{"compound": "PdAsO4", "space_group": "I4_1md", "system": "tin-on-arsenic substitution, 1 in 6", "method": "r2SCAN+SOC", "remark": "doubtful: it includes the strain energy of another functional's geometry", "substitutional energy [eV]": -2.10}
{"compound": "TiPdNiAu (100)", "space_group": "I-4m2", "system": "5.8 Å film", "method": "DFT (r2SCAN)", "workfunction [eV]": 4.46}
{"compound": "Ag5Cu2", "space_group": "C2/m", "system": "neutral antisite silver on the copper sublattice, 35-atom cell, Cu-rich", "method": "DFT (r2SCAN)", "formation enthalpy [eV]": -0.06}
{"compound": "Y3MnAl3Ge2", "space_group": "P-62m", "method": "optB88-vdW", "remark": "not the ground state; doubtful: it includes the strain energy of another functional's geometry", "ΔE_f [eV per atom]": -0.69}
{"compound": "Y3RhPd2In2Sn", "space_group": "Cm", "system": "neutral antisite yttrium on the indium sublattice, 27-atom cell", "method": "DFT (r2SCAN)", "mean outward NN displacement Δr around the defect [Å]": 0.031, "maximum atomic displacement in the host lattice [Å]": 0.280}
{"compound": "La3Pd (100)", "space_group": "Pnma", "system": "10.8 Å film", "method": "TASK", "workfunction [eV]": 2.45}
{"compound": "La2Pd3AlSi4", "space_group": "P-4m2", "system": "neutral silicon vacancy (site 1 of 3), 40-atom cell", "method": "hybrid DFT (HSE06)", "near-Fermi-level density of states (DOS, window half-width ≈ 0.4 eV) [states/eV per atom]": 0.302}
{"compound": "TiZrCN", "space_group": "R3m", "method": "TPSS", "near-Fermi-level density of states (DOS, window half-width ≈ 0.4 eV) [states/eV per atom]": 0.298}
{"compound": "RhPt3 (11-20)", "space_group": "R-3m", "system": "12.4 Å film", "method": "DFT (r2SCAN)", "surface energy γ [J/m2]": 2.19}
{"compound": "rutile stannic oxide", "system": "arsenic-on-oxygen substitution, 6.25% As", "method": "AM05", "net spin magnetic moment per cell [Bohr magnetons]": 0.926, "maximum local spin moment [Bohr magnetons]": 0.346}
{"compound": "TaNiP (100)", "space_group": "Pnma", "system": "12.1 Å film", "method": "mBEEF", "remark": "doubtful: it includes the strain energy of another functional's geometry", "surface energy γ [J/m2]": 2.52}
{"compound": "Y4SiAs2Se", "space_group": "I-4m2", "system": "bismuth-on-selenium substitution, 1 in 8", "method": "hybrid DFT (HSE06)", "near-Fermi-level density of states (DOS, window half-width ≈ 0.4 eV) [states/eV per atom]": 0.172}
{"compound": "Ta3B2 (101)", "space_group": "P4/mbm", "system": "7.2 Å film", "method": "hybrid DFT (HSE06)", "computed band gap E_g [eV]": 0.00}
{"compound": "Ga8N3P3Sb2", "space_group": "Pm", "method": "DFT-PBEsol", "lattice parameter a [Å]": 6.815, "b lattice parameter [Å]": 3.790, "c-axis lattice parameter [Å]": 12.40}
{"compound": "YNb3Fe8", "space_group": "P3m1", "system": "neutral iron vacancy (next to 6 Fe, 3 Nb and 3 Y), 36-atom cell", "method": "PBEsol+DMFT", "largest local d moment surviving at long times in the paramagnet [Bohr magnetons]": 1.205, "largest instantaneous d-shell magnetic moment [Bohr magnetons]": 2.154}
{"compound": "Ni3Ge2", "space_group": "P2/c", "system": "gallium-on-germanium substitution (6-fold site), 1 in 12", "method": "r2SCAN+rVV10", "substitutional energy [eV]": -0.34}
{"compound": "La2Pt3AgGe4", "space_group": "C222", "system": "gallium-on-germanium substitution (site 3 of 3), 1 in 12", "method": "hybrid DFT (HSE06)", "near-Fermi-level density of states (DOS, window half-width ≈ 0.4 eV) [states/eV per atom]": 0.366}
{"compound": "double perovskite La2MnNiO6 (010)", "space_group": "P2_1/c", "system": "5.4 Å film", "method": "r2SCAN+rVV10", "maximum local spin moment [Bohr magnetons]": 2.643}
{"compound": "Nb2Al3", "space_group": "Fdd2", "system": "zinc-on-aluminum substitution (10-fold site), 1 in 18", "method": "DFT (r2SCAN)", "substitutional energy [eV]": 0.17}
{"compound": "AlB2-type magnesium diboride", "space_group": "P6/mmm", "system": "rhenium-on-magnesium substitution, 1 in 24", "method": "r2SCAN+SOC", "near-Fermi-level density of states (DOS, window half-width ≈ 0.4 eV) [states/eV per atom]": 0.209}
{"compound": "Pt5PdNi6", "space_group": "Immm", "method": "DFT-PBEsol", "near-Fermi-level density of states (DOS, window half-width ≈ 0.4 eV) [states/eV per atom]": 1.508, "spin polarization ratio near the Fermi energy [%]": -35.90, "maximum local spin moment [Bohr magnetons]": 0.729}
{"compound": "PtPd5", "space_group": "P-6m2", "method": "DFT (r2SCAN)", "lattice parameter a [Å]": 2.735, "c-axis lattice parameter [Å]": 13.94}
{"compound": "Sr2ScO3Cl (100)", "space_group": "P4/nmm", "system": "4.1 Å film", "method": "DFT (r2SCAN)", "electron affinity χ [eV]": 1.65}
{"compound": "MgCdZn4S6", "space_group": "R3", "system": "neutral sulfur vacancy (next to 1 Cd, 1 Mg and 2 Zn), 48-atom cell", "method": "hybrid DFT (HSE06)", "computed largest gap near E_F [eV]": 3.051, "computed electronic gap between occupied and empty levels [eV]": 3.051}